Calculations on an inhibitor layer of trichloro(propyl)silane (bound by Si(nPr)Cl3 + H* → SiC3H7Cl2* + HCl) on a-SiO2 (4.1 OH/nm²) (1.45 nm² cell, 0.7 molecules per nm²) with r2SCAN+rVV10 (remark: one patch of a glass that a learned potential made; the slab has a lower form; this layer may not form) yield a highest occupied level of the slab (relative to vacuum) of -8.11 eV and a lowest unoccupied level of the slab (relative to vacuum) of -1.97 eV.
Calculations on Ta2Si (#140) (0.2 at.% excess Si) with RPBE + transition-state theory with r2SCAN vibrations (remark: the same calculation in r2SCAN missed its lab check on diffusion in compounds; a lower path may exist) yield a Arrhenius activation energy at 300 °C of the net-transport (not tracer) diffusivity of whole formula units (in the basal plane) of 4.48 eV, a log10 of the net-transport (not tracer) diffusivity of whole formula units in cm²/s at 100 °C (in the basal plane) of -65.4, a log10 of the net-transport (not tracer) diffusivity of whole formula units in cm²/s at 300 °C (in the basal plane) of -44.3 and a log10 of the net-transport (not tracer) diffusivity of whole formula units in cm²/s at 400 °C (in the basal plane) of -38.5.
Calculations on polar orthorhombic (Pca21) HfO2 with La on 3.12% of the cation sites and F on 1.56% of the anion sites (stress-free, one quasi-random Hf31LaO63F cell) with r2SCAN+rVV10 yield a mean static permittivity (at fixed strain) of 21.3, a static permittivity along the long axis a (at fixed strain) of 19.1, a static permittivity along b (at fixed strain) of 23.0 and a static permittivity along the polar axis c (at fixed strain) of 21.7.
Calculations on Pd on Mo's site at the 1/2⟨111⟩ edge dislocation in Mo (Im-3m) (Burgers vector 1/2⟨111⟩, line along ⟨112⟩, glide plane (110), one defect per 7.7 Å of line) with r2SCAN on PBEsol geometries (remark: this method missed its lab check in other metals) yield a binding energy to the dislocation (positive if they attract) of 1.03 eV.
Calculations on the decomposition of surface-bound CH3CH2OH to surface-bound CH3CHOH and hydrogen adatom on Rh(111) with RPBE//rev-vdW-DF2 (remark: not checked against measurements) yield a reaction energy (each species adsorbed separately) of 0.11 eV.
Calculations on a (001) superlattice of anatase TiO2 and HfO2 (3 and 1 cation planes in turn, stress-free, space group C2, the ideal anatase cell's axes a ≤ b, single domain at 0 K and fixed strain) with r2SCAN+rVV10 with PBEsol's Born charges and ε∞ (remark: this method missed its lab check; functionals disagree on whether it's polar; the cell is polar, so this may be a frozen ferroelectric's response; its symmetry isn't settled) yield a lowest principal static permittivity of 20.2, a middle principal static permittivity of 61.3 and a highest principal static permittivity of 69.6.
With TASK on r2SCAN geometries, we obtain for the double-layer Shockley stacking fault (6,2) on the (0001) basal plane of SiC (#186) (4H polytype, Zhdanov numbers counted towards the Si face, under 3% tensile strain along the plane's normal, counting the work against that constant stress, repeated every 52 Å) (remark: not checked against measurements) a theoretical band gap without the fault of 2.753 eV.
Calculations on a N3≡Ga• dangling bond near the Si3N4/Al0.25Ga0.75N polar-face interfaces (0.6 Å into the Al0.25Ga0.75N from interface 1, the metal face, (0001), of Al0.25Ga0.75N against Si3N4, total charge 0, reaction: Ga-H + H′2 → Ga-H′ + HH′) with r2SCAN (remark: one path at one site in one model; the bonds that change differ from those named; not checked against measurements) yield a forward barrier of 0.95 eV, a reverse barrier of 0.95 eV and a reaction energy (final less initial state) of 0.00 eV.
With rev-vdW-DF2, we obtain for AlH3(N(CH3)3)* → AlH2(N(CH3)3)* + H* on Al/Ir-terminated IrAl(110) (remark: this method missed its lab check; it probably has a faster way to split) an activation barrier from the adsorbed reactant of 0.16 eV and an energy of the transition state relative to the gas-phase reactant of -3.50 eV.
With B2GP-PLYP-D3(BJ)//ωB97X-D3(BJ), we obtain for gaseous B2Cl4 (name: diboron tetrachloride) a vertical ionization energy of 10.61 eV, an adiabatic ionization energy of 9.87 eV and an adiabatic electron affinity of 1.78 eV.
Calculations on ZrO2:Al (Pca2₁, 6.25% cation-site substitution, 1.56% of O sites vacant for charge balance) ((001) film at -3% biaxial strain, one quasi-random Zr30Al2O63 cell, uniform polarization reversal through the tetragonal structure) with HSE06 on r2SCAN+rVV10 geometries yield a theoretical band gap (at the transition state) of 5.22 eV.
Calculations on the vacancy–H complex (V_Ga–H_i) in GaP (charge 0, C3v symmetry) with PBEsol at r2SCAN's lattice yield a bond length H-P (at the defect, 64-site cell, one k-point) of 1.442 Å.